Bi3PS2 in Immm, No. 71
functional: DFT (LDA)
formation energy: -0.10 eV/atom

KSrHgP in F-43m, No. 216
functional: WC
formation energy: -0.52 eV/atom

CuNiIn3 in P3m1, No. 156
functional: DFT-r2SCAN
formation energy: -0.13 eV/atom

VMoGe4 in C2/m, No. 12
functional: SevenNet-0 (machine-learned potential)
formation energy: -0.16 eV/atom

V2MoRe in F-43m, No. 216
functional: mBEEF
formation energy: -0.28 eV/atom

Na2BaSrP2 in P-4m2, No. 115
functional: DFT-HSE06
formation energy: -0.87 eV/atom

magnesium sulfate in I-4, No. 82
functional: DFT-HSE06
formation energy: -2.02 eV/atom
experimental value: MgSO4 (Cmcm): formation enthalpy -1284.9 kJ/mol (298 K)

LuInSb2O8 in Cm, No. 8
functional: DFT-r2SCAN
formation energy: -2.03 eV/atom

BaMgCu2P2 in P-3m1, No. 164
functional: DFT (LDA)
formation energy: -0.66 eV/atom

Sc3CoAl3Ge2 in P-62m, No. 189
functional: MACE-MPA-0 (machine-learned potential)
formation energy: -0.74 eV/atom

BSe in R-3m
functional: r2SCAN+rVV10
formation energy: -0.22 eV/atom

ordered Mg0.5Cd0.5O in Pmmn, No. 59
functional: MS-B86bl
remark: doubtful: it includes the strain energy of another functional's geometry
formation energy: -1.69 eV/atom

AgAuSn4Bi6 in P1, No. 1
functional: DFT-PBEsol
formation energy: 0.15 eV/atom

YPd5Ga in P4/mmm, No. 123
functional: DFT-PBEsol
formation energy: -0.70 eV/atom

Mg2Rh3In in Cmmm, No. 65
functional: WC
formation energy: -0.47 eV/atom

K2HfTaO6 in Fm-3m, No. 225
functional: SCAN+rVV10
formation energy: -2.93 eV/atom

In4GaAs5 in Imm2
functional: r2SCAN+rVV10
remark: doubtful: it includes the strain energy of another functional's geometry
formation energy: -0.36 eV/atom

PbSnSSe in Cm
functional: DFT (LDA)
formation energy: -0.48 eV/atom

Cd2Mn2SeTe3 in P3m1, No. 156
functional: PET-OMat-S (machine-learned potential)
remark: not the ground state
formation energy: -0.33 eV/atom

LaPdBi2 in P4/nmm, No. 129
functional: DFT-PBEsol
formation energy: -0.75 eV/atom

Ti6In2N in Fm-3m, No. 225
functional: WC
formation energy: -0.61 eV/atom

SrNi3ZnAl in P2/m
functional: DFT-HSE06
formation energy: -0.24 eV/atom

Ti2TaMo3 in P2/m, No. 10
functional: DFT-PBEsol
formation energy: -0.09 eV/atom

BeZnS2 in Pmn21, No. 31
functional: r2SCAN+SOC
formation energy: -1.10 eV/atom